Compound	Case	Functional	Mean Bader net atomic charge on barium [e]	Mean Bader net atomic charge on hafnium [e]	Mean Bader net atomic charge on oxygen [e]
monoclinic (P21/c) HfO2 with Ba on 3.12% of the cation sites and compensating vacancies on 1.56% of the O sites	clamped to the polar phase's (001) plane at +2% biaxial strain, in its own lowest orientation, one quasi-random Hf31BaO63 cell	r2SCAN+rVV10	1.54	2.72	-1.36